First-principles data

compound	space group	functional	result
Zr5SnSb3 (zirconium tin antimonide)	P63/mcm	DFT-r2SCAN	average volume of zirconium atoms by Bader partitioning 16.8 Å^3; average volume of tin atoms by Bader partitioning 25.0 Å^3; average volume of antimony atoms by Bader partitioning 29.9 Å^3
ScRhCu2	I4/mmm	DFT-r2SCAN	average volume of scandium atoms by Bader partitioning 9.6 Å^3; average volume of rhodium atoms by Bader partitioning 18.8 Å^3; average volume of copper atoms by Bader partitioning 13.7 Å^3